DySI (space group Pmmn, no. 59) was studied in r2SCAN+rVV10 (remark: 4f levels left out), where its energy per unit area required to peel a layer from the bulk equals 11.9 meV/Å^2, its energy of exfoliation equals 44 meV atom⁻¹, its monolayer ionization potential equals 6.90 eV, its E_vac − E_CBM (monolayer) equals 3.75 eV and its single-layer thickness (outermost atoms, center to center) equals 6.67 Å.

Within r2SCAN with HSE06 band edges, a substitutional magnesium impurity at the sodium site (Mg_Na) in Na2Cu4S3 (space group C2/m, no. 12) (4i site at (0.17, 0, 0.34), under the growth conditions most favorable for the defect) (remark: further charges may be stable) is found to have an E_f(q = +1, EF = E_VBM) of 0.76 eV and an E_f(q = -1, EF = E_VBM) of 2.17 eV.